PBEsol predicts that monoclinic Ca₃Se₂S (Pm, no. 6) has a mean atomic volume of 28 Å³ per atom.